CoNi₃Si₄Zr₄ in Pm / PET-OMat-S (machine-learned potential) / mixing energy relative to ZrCoSi and ZrNiSi in the Pnma structure 8.240 meV per atom